Simulation summary

GaAlNBi (P3m1), on the lattice of GaAlNSb / OFR2 / calculated energy gap: 0.00 eV
MgPb₃Se₂Te₂ (R3m, no. 160), -3% biaxial strain in (101̄0), no Poisson relaxation / HSE06 hybrid DFT / calculated energy gap: 0.76 eV
TiMoCu₄Ag₂ (P4̄m2, no. 115) / HISS / calculated energy gap: 0.00 eV
TaVSi₂As₂ (P4mm, no. 99) / HSE06 hybrid DFT / calculated energy gap: 0.00 eV